DFT results

Formula	Theory	Shortest osmium-osmium distance [angstrom]
the (10-12)[1-210] symmetric tilt grain boundary in hcp Os	DFT-r2SCAN	2.56